Simulation summary

r²SCAN predicts that Fe2Pt in I41/amd has a net spin moment of 2.12 μB/atom.

r2SCAN+rVV10 predicts that FeNb₂S₄ in Pc has a net spin moment of 0.00 μB/atom.

r²SCAN predicts that USbP in P4/nmm has a net spin moment of 0.00 μB/atom.

GGA-PBE predicts that HfNi₄B₄ in P4₂/nmc has a net spin moment of 0.00 μB/atom.

GGA-PBE predicts that RbVCl6 in F-43m has a net spin moment of 0.00 μB/atom.

r2SCAN+rVV10 predicts that RbLiGd₂S₄ in Cmcm has a net spin moment of 0.00 μB/atom.

GGA-PBE predicts that Ti₃Cu₂Si₃ in Cmcm has a net spin moment of 0.00 μB/atom.

r²SCAN gives BaMnPdAs₂ in P4/nmm a net spin moment of 0.00 μB/atom.